First-principles data

At the r2SCAN+rVV10 with HSE06 band edges level, O-site C (C_O) in romarchite (stannous oxide) (optimal growth conditions for doping, C at 0 eV and O at -2.93 eV on a chemical-potential scale where the pure elements are 0) (remark: an unsure finite-size correction; not checked against measurements) shows a formation energy at the VBM for charge state -1 of 3.53 eV, a formation energy at the VBM for charge state -2 of 3.72 eV and a formation energy with the Fermi level at midgap of 3.39 eV. According to r2SCAN+rVV10 with HSE06 band edges, As-site O (O_As) in zinc blende indium(III) arsenide (optimal growth conditions for doping, O at -3.19 eV and As at -0.72 eV on a chemical-potential scale where the pure elements are 0) (remark: not checked against measurements) has a formation energy at the VBM for charge state +1 of 1.33 eV, a formation energy at the VBM for charge state -1 of 2.70 eV and a formation energy with the Fermi level at midgap of 1.55 eV. According to r2SCAN with HSE06 band edges, As on O's site in rutile TiO2 in P42/mnm (in the growth that favours it most, with chemical potentials relative to the elements of 0 eV for As and -3.71 eV for O) (remark: not checked against measurements) has a formation energy at the VBM for charge state +1 of 1.17 eV, a formation energy at the VBM for charge state 0 of 4.24 eV and a formation energy at the VBM for charge state -1 of 6.71 eV. At the r2SCAN+rVV10 with HSE06 band edges level, Se-site Si (Si_Se) in wurtzite cadmium selenide (optimal growth conditions for doping, Si at 0 eV and Se at -1.45 eV on a chemical-potential scale where the pure elements are 0) (remark: not checked against measurements) shows a formation energy at the VBM for charge state +3 of 1.28 eV, a formation energy at the VBM for charge state +2 of 1.56 eV, a formation energy at the VBM for charge state +1 of 2.21 eV, a formation energy at the VBM for charge state 0 of 2.77 eV, a formation energy at the VBM for charge state -1 of 3.85 eV and a formation energy at the VBM for charge state -2 of 5.59 eV. At the r2SCAN with HSE06 band edges level, Mg-site Co (Co_Mg) in normal spinel magnesium aluminum oxide (optimal growth conditions for doping, Co at 0 eV and Mg at -3.64 eV on a chemical-potential scale where the pure elements are 0) (remark: a lower state may be missing; an unsure finite-size correction; not checked against measurements) shows a formation energy at the VBM for charge state +3 of -2.65 eV. According to HSE, the Ti interstitial (Ti_i) in rhombohedral aluminium fluoride (μi = μi(pure element) for every species) (remark: a lower state may be missing; the guest may have taken a host atom's site; a hybrid suits this metal reservoir poorly; not checked against measurements) has a formation energy at the VBM for charge state +4 of -15.64 eV. At the r2SCAN+rVV10 with HSE06 band edges level, F on S's site in 2H-WS2 in P63/mmc (in the growth that favours it most, with chemical potentials relative to the elements of -3.4 eV for F and -1.37 eV for S) (remark: not checked against measurements) shows a formation energy at the VBM for charge state +1 of 1.08 eV, a formation energy at the VBM for charge state 0 of 1.86 eV, a formation energy at the VBM for charge state -1 of 3.21 eV and a formation energy with the Fermi level at midgap of 1.86 eV. At the r2SCAN with HSE06 band edges + a polaron self-interaction correction level, Si-site Ba (Ba_Si) in alpha-silicon nitride (Wyckoff position 6c, coordinated by 4 N at an average distance of 1.74 Å, most favourable growth conditions, Δμ_Ba = -2.52 eV and Δμ_Si = -1.6 eV relative to the elemental phases) (remark: not converged with the cell's size; not checked against measurements) shows a formation energy at the VBM for charge state -1 of 9.34 eV and a formation energy with the Fermi level at midgap of 6.27 eV. At the r2SCAN+rVV10 with HSE06 band edges level, interstitial Cu in As2Se3 in C2/m (in the growth that favours it most, with chemical potentials relative to the elements of -0.25 eV for Cu) (remark: a lower state may be missing; the defect may not keep this charge in a larger cell; not checked against measurements) shows a formation energy at the VBM for charge state +2 of 0.26 eV. According to r2SCAN+rVV10 with HSE06 band edges, the P interstitial (P_i) in zinc blende gallium antimonide in #216 (at the chemical-potential limit giving the lowest formation energy, Δμ(P) = -0.61 eV (elemental reference)) (remark: an unsure finite-size correction; not converged with the cell's size; a lower state may be missing; not checked against measurements) has a formation energy at the VBM for charge state 0 of 3.21 eV and a formation energy with the Fermi level at midgap of 3.21 eV. According to r2SCAN with HSE06 band edges, Ga on Ba's site in tetragonal BaTiO3 in P4mm (in the growth that favours it most, with chemical potentials relative to the elements of 0 eV for Ga and -3.34 eV for Ba) (remark: the perfect host is probably unstable at 0 K; not checked against measurements) has a formation energy at the VBM for charge state +1 of -0.80 eV, a formation energy at the VBM for charge state -1 of 4.70 eV and a formation energy with the Fermi level at midgap of 0.86 eV. According to HSE, Sc-site Cr (Cr_Sc) in ScAl7N8 in #8 (ordered structure, atoms exchanged with the bulk elements) (remark: a hybrid suits this metal reservoir poorly; not checked against measurements) has a formation energy at the VBM for charge state -2 of 11.96 eV. At the r2SCAN with HSE06 band edges level, As on Be's site in wurtzite BeO in P63mc (in the growth that favours it most, with chemical potentials relative to the elements of 0 eV for As and -3.85 eV for Be) (remark: an unsure finite-size correction; not checked against measurements) shows a formation energy at the VBM for charge state +3 of -4.32 eV, a formation energy at the VBM for charge state +2 of -1.41 eV, a formation energy at the VBM for charge state -3 of 27.64 eV and a formation energy at the VBM for charge state -5 of 45.34 eV. According to r2SCAN with HSE06 band edges, La-site Er (Er_La) in hexagonal lanthana (Δμ_Er = 0 eV, Δμ_La = 0 eV, relative to the elemental phases) (remark: the guest's 4f shell is frozen; not checked against measurements) has a formation energy at the VBM for charge state +2 of -1.65 eV, a formation energy at the VBM for charge state 0 of 0.03 eV, a formation energy at the VBM for charge state -1 of 4.90 eV and a formation energy with the Fermi level at midgap of 0.03 eV. At the r2SCAN with HSE06 band edges + a hydrogenic model with r2SCAN's band mass level, the B interstitial (B_i) in tantalum(V) nitride in #63 (B chemical potential of -1.73 eV relative to its elemental reference) (remark: a lower state may be missing; not checked against measurements) shows a formation energy at the VBM for charge state +2 of -1.17 eV, a formation energy at the VBM for charge state +1 of 1.09 eV and a formation energy at the VBM for charge state 0 of 3.36 eV. According to HSE, interstitial Si in α-Al2O3 in R-3c (with the pure elements as reservoirs) (remark: a lower state may be missing; not checked against measurements) has a formation energy at the VBM for charge state -2 of 24.73 eV and a formation energy at the VBM for charge state -4 of 40.15 eV. At the r2SCAN with HSE06 band edges level, the C interstitial (C_i) in zinc blende aluminium phosphide (at the chemical-potential limit giving the lowest formation energy, Δμ(C) = 0 eV (elemental reference)) (remark: a lower state may be missing; not checked against measurements) shows a formation energy at the VBM for charge state +2 of 3.19 eV, a formation energy at the VBM for charge state +1 of 3.42 eV, a formation energy at the VBM for charge state 0 of 4.32 eV, a formation energy at the VBM for charge state -1 of 6.25 eV, a formation energy at the VBM for charge state -2 of 8.49 eV and a formation energy with the Fermi level at midgap of 4.32 eV. At the r2SCAN with HSE06 band edges level, Ta-site La (La_Ta) in ferroelectric lithium tantalate in #161 (optimal growth conditions for doping, La at -8.2 eV and Ta at -8.51 eV on a chemical-potential scale where the pure elements are 0) (remark: not converged with the cell's size; an unsure finite-size correction; not checked against measurements) shows a formation energy at the VBM for charge state +4 of 0.23 eV. At the r2SCAN with HSE06 band edges level, the As interstitial (As_i) in rutile magnesium fluoride (at the chemical-potential limit giving the lowest formation energy, Δμ(As) = 0 eV (elemental reference)) (remark: a lower state may be missing; not checked against measurements) shows a formation energy at the VBM for charge state +1 of 1.38 eV, a formation energy at the VBM for charge state 0 of 7.66 eV, a formation energy at the VBM for charge state -1 of 14.53 eV, a formation energy at the VBM for charge state -2 of 22.37 eV and a formation energy with the Fermi level at midgap of 6.11 eV. According to r2SCAN with HSE06 band edges, the Ti interstitial (Ti_i) in monoclinic zirconium dioxide (at the chemical-potential limit giving the lowest formation energy, Δμ(Ti) = -0.28 eV (elemental reference)) (remark: a lower state may be missing; not checked against measurements) has a formation energy at the VBM for charge state +3 of -8.48 eV, a formation energy at the VBM for charge state +2 of -5.38 eV, a formation energy at the VBM for charge state +1 of -1.45 eV, a formation energy at the VBM for charge state 0 of 3.00 eV, a formation energy at the VBM for charge state -1 of 7.63 eV and a formation energy at the VBM for charge state -2 of 12.60 eV. At the r2SCAN with HSE06 band edges level, the B interstitial (B_i) in C-type dysprosia (B chemical potential of 0 eV relative to its elemental reference) (remark: a lower state may be missing; the guest's 4f shell is frozen; not checked against measurements) shows a formation energy at the VBM for charge state +3 of -8.52 eV, a formation energy at the VBM for charge state +1 of -0.82 eV, a formation energy at the VBM for charge state 0 of 3.69 eV and a formation energy at the VBM for charge state -1 of 8.60 eV. At the r2SCAN+rVV10 with HSE06 band edges level, Ge on Te's site in 2H-MoTe2 in P63/mmc (in the growth that favours it most, with chemical potentials relative to the elements of 0 eV for Ge and -0.19 eV for Te) (remark: the defect may not keep this charge in a larger cell; not checked against measurements) shows a formation energy at the VBM for charge state +2 of 2.21 eV and a formation energy at the VBM for charge state +1 of 1.61 eV. At the r2SCAN+rVV10 with HSE06 band edges level, the Au interstitial (Au_i) in alpha-germanium monotelluride in #160 (Au chemical potential of 0 eV relative to its elemental reference) (remark: a lower state may be missing; the defect may not keep this charge in a larger cell; not checked against measurements) shows a formation energy at the VBM for charge state +3 of 1.60 eV and a formation energy at the VBM for charge state +2 of 1.30 eV. At the r2SCAN with HSE06 band edges level, S-site Sn (Sn_S) in zinc blende cadmium sulphide (optimal growth conditions for doping, Sn at 0 eV and S at -1.61 eV on a chemical-potential scale where the pure elements are 0) (remark: an unsure finite-size correction; not checked against measurements) shows a formation energy at the VBM for charge state +4 of -1.29 eV and a formation energy at the VBM for charge state +3 of -0.44 eV.